YSi (space group Cmcm), 0.2 at.% excess Si
functional: RPBE + dilute-defect thermodynamics
remark: the same calculation in r2SCAN missed its lab check on diffusion in compounds
apparent activation energy for a-axis diffusion by the Y vacancy mechanism at 300 °C, vacancy formation plus migration: 2.71 eV
Q$_{eff}$ ∥ a (300 °C, Y antisite-vacancy pair, formation + migration): 11.92 eV
effective activation energy for Y interstitial-mediated diffusion along the a axis at 300 °C (formation + migration): 8.30 eV